Computed values

| Formula | Symmetry | Case | Functional | Result |
|---|---|---|---|---|
| ordered Cs0.5Rb0.5VF4 | No. 129 | - | r2SCAN meta-GGA | magnetic moment 0.00 μB per atom |
| CSi7 | No. 6 | (100) biaxial strain, ε = +2% | DFT (PBEsol) | volume 17.8 Å³ per atom |
| Cd2Nb2O7 | No. 12 | - | MACE-MPA-0 (machine-learned potential) | shear modulus (Hill average) 15.29 GPa; Young's modulus (Hill average) 42.78 GPa; Poisson's ratio (Hill average) 0.399; longitudinal speed of sound in a polycrystal 4.343 km/s; transverse speed of sound in a polycrystal 1.780 km/s; elastic Debye temperature 236.3 K |
| chalcopyrite AgAlS2 | - | shear strain of +1.5% between the [110] and [001] directions | PBEsol+D3(BJ) | electron effective mass 0.21 electron masses |
| BaIn5Ir2 | No. 71 | - | MACE-MPA-0 (machine-learned potential) | shear modulus (Hill average) 25.32 GPa; Young's modulus (Hill average) 66.18 GPa; Poisson's ratio (Hill average) 0.307; longitudinal speed of sound in a polycrystal 3.168 km/s; transverse speed of sound in a polycrystal 1.672 km/s; elastic Debye temperature 190.1 K |
| Ca3SiN3 | R-3 | - | MACE-MPA-0+D3(BJ) (machine-learned potential) | bulk modulus 94 GPa |
| Bi2Ge2Te5 | No. 8 | (100) biaxial strain, ε = -0.8% | r2SCAN meta-GGA | energy relative to the unstrained cell 1.263 meV/atom; mean in-plane stress, positive in tension -0.710 GPa |
| rock-salt YN | Fm-3m | -1.5% biaxial strain in the (111) plane | r2SCAN meta-GGA | energy relative to the unstrained cell 8.204 meV/atom; mean in-plane stress, positive in tension -6.115 GPa |
| AlAsMgSe | No. 160 | - | r2SCAN meta-GGA | hole mass (harmonic mean over directions) 0.304 m_e; shear modulus (Hill average) 28.19 GPa; Young's modulus (Hill average) 73.34 GPa; elastic constant C11 108.7 GPa; elastic constant C12 40.69 GPa |
| BaIrO6Pt | No. 149 | (0001) biaxial strain, ε = +1% | r2SCAN+SOC | largest spin moment on one atom 1.156 μB; largest orbital moment on one atom, in size 0.031 μB |
| C6H18Cr2N12 | No. 148 | pressurized to 4 GPa | r2SCAN meta-GGA | magnetic moment 0.16 μB per atom |
| BCuTi | No. 164 | (0001) biaxial strain, ε = -1.5% | r2SCAN meta-GGA | energy relative to the unstrained cell 5.492 meV/atom; mean in-plane stress, positive in tension -4.874 GPa |